Simulation summary

| Crystal | Symmetry | System | Theory | Remark | Result |
|---|---|---|---|---|---|
| TiPt₂Al₄ | R3̄m | - | PBEsol+SOC | - | D(E) averaged from about 0.2 eV below to about 0.2 eV above E_F 0.579 states/eV per atom; largest single-site spin moment (m_max) 0.493 μ_B; largest single-atom μ_orb (magnitude) 0.014 μ_B |
| SrNiGa₃ (100) surface | I4mm | thickness t = 4.3 Å | HSE06 | - | D(E) averaged from about 0.2 eV below to about 0.2 eV above E_F 0.532 states/eV per atom |
| CoPtNi₂ (110) surface | P4mm | thickness t = 3.7 Å | HSEsol | - | D(E) averaged from about 0.2 eV below to about 0.2 eV above E_F 0.260 states/eV per atom; near-E_F spin polarization -15.65 %; largest single-site spin moment (m_max) 2.328 μ_B |
| chromium diphosphide | - | thin (100)-oriented layer, roughly 7 Å in thickness, outermost Cr sites occupied by Mo | PBEsol | - | D(E) averaged from about 0.2 eV below to about 0.2 eV above E_F 0.522 states/eV per atom |
| MgYPt₂Si₂ | P3̄m1 | - | PBEsol | - | D(E) averaged from about 0.2 eV below to about 0.2 eV above E_F 0.404 states/eV per atom; polycrystalline shear modulus in the Voigt-Reuss-Hill approximation 57.29 GPa; E_VRH 150.4 GPa; elastic constant C11 269.7 GPa; elastic constant C12 128.9 GPa; elastic constant C13 82.62 GPa |
| LaNbMnGe₂ | I4̄m2 | - | HSE12 | - | D(E) averaged from about 0.2 eV below to about 0.2 eV above E_F 0.200 states/eV per atom; near-E_F spin polarization -42.54 %; largest single-site spin moment (m_max) 4.146 μ_B |
| PtSeTe (010) surface | C2/m | thickness t = 4.0 Å | HSE06 | - | D(E) averaged from about 0.2 eV below to about 0.2 eV above E_F 0.301 states/eV per atom |
| MnCoZn₂ | I4/mmm | - | LDA | - | D(E) averaged from about 0.2 eV below to about 0.2 eV above E_F 0.535 states/eV per atom; mean Fermi velocity ⟨v_F⟩ 4.337 10⁵ m/s; near-E_F spin polarization -30.48 %; largest single-site spin moment (m_max) 3.218 μ_B |
| Ti₃Ir₂Pt | P4/mmm | - | r²SCAN+SOC | - | D(E) averaged from about 0.2 eV below to about 0.2 eV above E_F 0.949 states/eV per atom |
| TiNb₂Mo (110) surface | F4̄3m | thickness t = 6.8 Å | mBEEF | - | D(E) averaged from about 0.2 eV below to about 0.2 eV above E_F 1.392 states/eV per atom |
| RhAg₃Zn₄ (110) surface | P4/mmm | thickness t = 8.6 Å | PBEsol | doubtful | D(E) averaged from about 0.2 eV below to about 0.2 eV above E_F 0.440 states/eV per atom |
| Ni₃Ge₂ (101̄1) surface | R3̄m | thickness t = 8.3 Å | r²SCAN+rVV10 | - | D(E) averaged from about 0.2 eV below to about 0.2 eV above E_F 0.614 states/eV per atom |
| Ni3Au2In2 | R-3m | (0001) surface, 13.3 Å film | r²SCAN | - | D(E) averaged from about 0.2 eV below to about 0.2 eV above E_F 0.522 states/eV per atom |
| MnPd₂Ga | - | thin (100)-oriented layer, thickness ≈ 8 Å, indexed as {110} in the underlying tetragonal cell, In substituted for the outermost Ga | HSE06 | - | D(E) averaged from about 0.2 eV below to about 0.2 eV above E_F 0.311 states/eV per atom; largest single-site spin moment (m_max) 4.545 μ_B |
| CaY₃Bi₄ (110) surface | P2/c | thickness t = 11.2 Å | optB88-vdW | doubtful | D(E) averaged from about 0.2 eV below to about 0.2 eV above E_F 0.674 states/eV per atom |
| Ir2Rh7 | P-31m | (11-20) surface, 9.3 Å film | r²SCAN-L | - | D(E) averaged from about 0.2 eV below to about 0.2 eV above E_F 1.365 states/eV per atom |
| TiNb | P4/mmm | - | WC | - | D(E) averaged from about 0.2 eV below to about 0.2 eV above E_F 1.520 states/eV per atom; mean Fermi velocity ⟨v_F⟩ 4.070 10⁵ m/s |
| double perovskite strontium copper tungstate (100) surface | - | thickness t = 8.0 Å | r²SCAN | - | D(E) averaged from about 0.2 eV below to about 0.2 eV above E_F 0.179 states/eV per atom; near-E_F spin polarization -91.95 %; largest single-site spin moment (m_max) 0.601 μ_B |
| Au₆AgSn₈ (0001) surface | R3̄ | thickness t = 12.5 Å | PBEsol | - | D(E) averaged from about 0.2 eV below to about 0.2 eV above E_F 0.430 states/eV per atom |
| Pt₂Ni₃ (101) surface | I4/mmm | thickness t = 10.6 Å | HSE06 | - | D(E) averaged from about 0.2 eV below to about 0.2 eV above E_F 0.323 states/eV per atom; near-E_F spin polarization -7.77 %; largest single-site spin moment (m_max) 1.259 μ_B |
| ZrNiZn₃ | P2₁/m | - | r²SCAN+rVV10 | - | D(E) averaged from about 0.2 eV below to about 0.2 eV above E_F 0.527 states/eV per atom |
| Bi₃Se₃O (0001) surface | P6₃/m | thickness t = 15.1 Å | PBEsol | - | D(E) averaged from about 0.2 eV below to about 0.2 eV above E_F 0.453 states/eV per atom |
| In2AuCoSb2 | R-3m | (11-20) surface, 8.9 Å film | TM | - | D(E) averaged from about 0.2 eV below to about 0.2 eV above E_F 0.562 states/eV per atom |
| RhNi2Te6 | P-31m | (10-10) surface, 11.6 Å film | r²SCAN+rVV10 | - | D(E) averaged from about 0.2 eV below to about 0.2 eV above E_F 0.513 states/eV per atom |
| TaPd2 | Immm | (100) surface, 7.1 Å film | r²SCAN | - | D(E) averaged from about 0.2 eV below to about 0.2 eV above E_F 0.749 states/eV per atom |
| Ti5PdSb2 | I4/mcm | (100) surface, 10.4 Å film | PBEsol | - | D(E) averaged from about 0.2 eV below to about 0.2 eV above E_F 1.284 states/eV per atom |
| V₇Pt (100) surface | I4/mmm | thickness t = 10.5 Å | r²SCAN | - | D(E) averaged from about 0.2 eV below to about 0.2 eV above E_F 0.931 states/eV per atom |
| Rh₂NiAl₄ (0001) surface | R3̄m | thickness t = 20.0 Å | TASK | - | D(E) averaged from about 0.2 eV below to about 0.2 eV above E_F 0.272 states/eV per atom |
| Hf₂CoNi₆ | C2/m | - | r²SCAN+rVV10 | - | D(E) averaged from about 0.2 eV below to about 0.2 eV above E_F 0.805 states/eV per atom; near-E_F spin polarization -28.72 %; largest single-site spin moment (m_max) 1.454 μ_B |
| CaInN (100) surface | P4/nmm | thickness t = 10.9 Å | r²SCAN | - | D(E) averaged from about 0.2 eV below to about 0.2 eV above E_F 0.145 states/eV per atom |
| Ti₅In (010) surface | Cmmm | thickness t = 12.5 Å | HSE06 | - | D(E) averaged from about 0.2 eV below to about 0.2 eV above E_F 1.005 states/eV per atom |
| Ta₃Ge₂ | P4/mbm | - | r²SCAN+SOC | - | D(E) averaged from about 0.2 eV below to about 0.2 eV above E_F 0.501 states/eV per atom |